First-principles data

Formula	Case	Method	Remark	Result
W(110) (clean surface)	reaction [C8H17S]* + MoCl5 → Cl* + [C8H17S]MoCl4 at a full inhibitor layer of 1-octanethiol (bound by OctSH → C8H17S* + ½ H2; 6.1 per nm²), A = 1.48 nm², P = 10 Pa	transition-state theory on rev-vdW-DF2//r²SCAN+rVV10	not checked against measurements; a higher saddle may lie on the way; from a constrained structure, not a true saddle; the adsorbed precursor is ionized, so this holds only at about one per cell; the top may be a constrained point on the way into the layer; with estimated vibrations	activation energy for reaction out of the adsorbed state from the Arrhenius equation at 400 °C 3.22 eV; log10 of the first-order rate constant for reaction of the adsorbed species, in s⁻¹, at 400 °C -12.7
amorphous HfO2 with 6.7 OH per nm²	reaction OctPO3H2 → C8H18O3P* + H* (by O-H scission; OctPO3H2 = octylphosphonic acid), 2.39 nm² cell, gas at 10 Pa	transition-state theory on rev-vdW-DF2//r²SCAN+rVV10	this method missed its lab check on sticking probabilities; a lower path may exist; one patch of a glass that a learned potential made; with estimated vibrations	log10 of the first-order rate constant for reaction of the adsorbed species, in s⁻¹, at 250 °C 12.9
TiN(100) (clean surface)	MoCl5 adsorbed on a full inhibitor layer of butanoic acid (bound by nPrCOOH → C4H7O2* + ½ H2; 5.6 per nm²), slab cell with a surface area of 1.78 nm²	transition-state theory on r²SCAN+rVV10	not checked against measurements; each molecule is taken to wait as the bound ion; the adsorbed precursor is ionized, so this holds only at about one per cell; with estimated vibrations	Arrhenius parameter Ea of molecular desorption at 400 °C 1.67 eV; log10 of the prefactor of molecular desorption in s⁻¹ at 400 °C 16.8; log10 of the molecular desorption rate constant in s⁻¹ at 250 °C 0.7; log10 of the molecular desorption rate constant in s⁻¹ at 400 °C 4.3; log10 of the molecular desorption rate constant in s⁻¹ at 550 °C 6.6
amorphous SiO2 with 4.1 OH per nm²	reaction O-H* + Mo(MeCp)(CO)2(NO) → O-Mo(CO)2(NO)* + MeCpH (Mo(MeCp)(CO)2(NO) = dicarbonyl(methylcyclopentadienyl)(nitrosyl)molybdenum) at a full inhibitor layer of bis(dimethylamino)dimethylsilane (bound by SiMe2(NMe2)2 + H* → SiC4H12N* + C2H7N; 2.1 per nm²), 1.45 nm² cell, gas at 10 Pa	transition-state theory on r²SCAN+rVV10	not checked against measurements; one patch of a glass that a learned potential made; the slab has a lower form; with estimated vibrations	kB T² d ln k_des/dT for the gaseous product at 250 °C 0.55 eV; base-10 logarithm of the Arrhenius A factor for release of the gaseous product from the surface, in s⁻¹, at 250 °C 17.6; log10(k_des/s⁻¹) of the gaseous product at 250 °C 12.3
Ru(0001) (clean surface)	reaction MoO2(acac)2 → C10H13MoO6* + H* (by C-H scission; MoO2(acac)2 = bis(acetylacetonato)dioxomolybdenum), A = 1.57 nm², P = 10 Pa	transition-state theory on r²SCAN+rVV10	this method missed its lab check on sticking probabilities; a bond of the adsorbed molecule is much longer than in the gas; a structure isn't fully relaxed	log10 of the net turnover frequency in s⁻¹ at 150 °C, neglecting competing reactions 4.2; log10 of the net turnover frequency in s⁻¹ at 250 °C, neglecting competing reactions 4.1; log10 of the net turnover frequency in s⁻¹ at 350 °C, neglecting competing reactions 4.1; log10 of the net turnover frequency in s⁻¹ at 450 °C, neglecting competing reactions 4.0